Computed values

(10-11) Pt2Te surface (P63/mmc)
functional: r²SCAN
surface formation energy: 0.81 J/m2

(211) defect chalcopyrite CdAl2S4 surface
functional: r²SCAN
surface formation energy: 0.68 J/m2

(211) K2BaSnTe4 surface (I-42m)
functional: r2SCAN+rVV10
surface formation energy: 0.42 J/m2

(011) Ti4NiC2 surface (Cmcm), no spin
functional: r²SCAN
surface formation energy: 2.50 J/m2

(210) HfCuSi surface (Pnma)
functional: r²SCAN
surface formation energy: 1.83 J/m2

(010) Co2Ir surface (Cmcm), no spin
functional: r2SCAN+rVV10
surface formation energy: 3.00 J/m2

(10-11) Au2Ga2Sn surface (P63/mmc)
functional: r²SCAN
surface formation energy: 0.78 J/m2

NbSeOF7 (Pnma), (120) surface
functional: r2SCAN+rVV10
remark: perhaps lowered by a distortion
surface formation energy: 0.17 J/m2

La2O2Te (I4/mmm), (001) surface
functional: r²SCAN
remark: may be polar
surface formation energy: 1.62 J/m2

YSc3O6 (Ia-3), (111) surface
functional: r2SCAN+rVV10
surface formation energy: 1.25 J/m2

(001) Zr8O2N3 surface (C2/m)
functional: r²SCAN
surface formation energy: 1.81 J/m2

CaMg4Au2 (P42/mnm), (210) surface
functional: r²SCAN
surface formation energy: 0.89 J/m2

PtSeS (P3m1), (01-13) surface
functional: r2SCAN+rVV10
remark: may be polar
surface formation energy: 0.67 J/m2

(213) Pd2Bi surface (I4/mmm)
functional: r²SCAN
surface formation energy: 0.90 J/m2

(100) Li3LaPd2 surface (C2/m)
functional: r²SCAN
surface formation energy: 0.75 J/m2

(001) Mo4Cr3 surface (I4/mmm), no spin
functional: r²SCAN
surface formation energy: 3.67 J/m2

(111) Ag3BiTe4 surface (C2/m)
functional: r2SCAN+rVV10
surface formation energy: 0.47 J/m2

(20-21) CaPd4Ga6 surface (P-6m2)
functional: r²SCAN
surface formation energy: 0.96 J/m2

(110) Pb5Zr2Ti3O15 surface (Pmm2)
functional: r²SCAN
surface formation energy: 0.97 J/m2

(100) Ag2C3S3 surface (P-1)
functional: r²SCAN
surface formation energy: 0.22 J/m2

(100) rock-salt SnSe surface
functional: r2SCAN+rVV10
surface formation energy: 0.34 J/m2

(105) RbBaAg2Te4 surface (I4mm)
functional: r²SCAN
surface formation energy: 0.30 J/m2

(110) Cu7Al surface (Fm-3m)
functional: r²SCAN
surface formation energy: 1.80 J/m2

SrIn3 (P63/mmc), (10-10) surface
functional: PBEsol
surface formation energy: 0.55 J/m2

Mg3HgTe4 (P-43m), (100) surface
functional: r2SCAN+rVV10
surface formation energy: 0.55 J/m2

(112) Zr4PdSi surface (P4/mcc)
functional: r²SCAN
surface formation energy: 1.90 J/m2

(410) HoRh4Si2 surface (Pnma)
functional: r²SCAN
surface formation energy: 1.81 J/m2

(210) ScCoSn surface (Pnma)
functional: r²SCAN
surface formation energy: 1.40 J/m2

(010) CuCdAlTe3 surface (Cm)
functional: r²SCAN
surface formation energy: 0.33 J/m2

(211) trirutile Cr2TeO6 surface
functional: r2SCAN+U
surface formation energy: 1.53 J/m2

(201) Ta2CrB2 surface (P4/mbm), no spin
functional: r2SCAN+rVV10
surface formation energy: 3.87 J/m2

(0001) Hf2ZrN2 surface (R-3m)
functional: r2SCAN+rVV10
surface formation energy: 2.83 J/m2